BEEF-vdW gives 3R-tantalum(IV) sulfide a calculated bandgap energy of 0.00 eV.